Computed values

KLi₂Sb, (010)-oriented film, ca. 14 Å thick, in the ordered crystal's own setting, outermost Li sites occupied by Na | GW (G₀W₀@PBE) | computed band gap 1.34 eV
HfNiP (Pnma), (0 1 0) facet, 7.3 Å thick film | r²SCAN+rVV10 | computed band gap 0.00 eV
BrEuO (P4/nmm), (1 0 1) facet, 10.6 Å thick film | hybrid DFT (HSE06) (remark: doubtful) | computed band gap 1.87 eV
AgCl₅Na₄ (R3̄m), (112̄0) facet, 7.9 Å thick film | HSE12 | computed band gap 4.76 eV
NbNiTe5 (Cmcm), sheet, 2 layers | HSE06+D3(BJ) | computed band gap 0.00 eV
ordered InP₀.₅As₀.₅ (P6̄m2), (112̄0) facet, 9.7 Å thick film | DFT (PBEsol) | computed band gap 0.00 eV
Mg₃Se₂Te (Cm) | SCAN | computed band gap 2.21 eV
CTi₂, (100)-oriented film, with a thickness of about 10 Å | DFT (LDA) | computed band gap 0.00 eV
SbSc₅Se₅, (100)-oriented film, thickness ≈ 12 Å, indices referred to the ordered cell | hybrid DFT (HSE06) | computed band gap 0.00 eV
Al₄CoIrNi₂ (I4mm), (1 0 0) facet, 10.0 Å thick film | DFT (PBEsol) | computed band gap 0.00 eV
ordered Zr₀.₅Ti₀.₅S₂ (P2/m), freestanding sheet, 1L | HSE06+D3 | computed band gap 1.23 eV
Ba₂CoN₂, (001)-oriented film, ca. 13 Å thick, in the ordered crystal's own setting, outermost N sites occupied by C | DFT (PBEsol) | computed band gap 0.19 eV
Al₃Ca₃Ge₂Zn (P6̄2m), (101̄0) facet, 12.1 Å thick film | HISS | computed band gap 0.00 eV
alpha-cristobalite SiO2 (P41212), (101) surface, 12.3 Å film | HISS | computed band gap 8.52 eV [measured: bulk SiO2 (amorphous, fused silica): band gap = 9.0 eV (298 K)]
N₂OZr₂ (C2/m), (0 1 0) facet, 8.5 Å thick film | hybrid DFT (HSE06) | computed band gap 2.50 eV
AsTe₂ (C2/m) | hybrid DFT (HSE06) | computed band gap 0.70 eV
As₂Co₃FeLa₂N₂ (Cm) | PBEsol+DMFT | computed band gap 0.00 eV
CCsO₃ (R3̄c) | r²SCAN+D3(BJ) | computed band gap 0.00 eV
Mg₂Pt (I4/mcm), (1 0 1) facet, 14.7 Å thick film | r²SCAN+SOC | computed band gap 0.00 eV
C₂InSSc₄ (P6̄m2), (112̄0) facet, 8.4 Å thick film | DFT (PBEsol) | computed band gap 0.00 eV
ordered SnSe₁.₅Te₀.₅ (Pmn2₁), freestanding sheet, 2-layer-thick film | r²SCAN+D3(BJ) | computed band gap 0.26 eV
LaCoPdSb2 (P4/nmm), (110) surface, 4.5 Å film | hybrid DFT (HSE06) | computed band gap 0.00 eV
AgCsS₃Te (P2₁/c), (0 0 1) facet, 4.1 Å thick film | DFT (PBEsol) | computed band gap 0.72 eV [measured: bulk AgCsS3Te (β-KAgTeS3 type): band gap = 2.4 eV]
ordered Hg₀.₇₅Zn₀.₂₅S, (010)-oriented film, ca. 8 Å thick, in the ordered crystal's own setting, outermost S sites occupied by Te | hybrid DFT (HSE06) | computed band gap 1.68 eV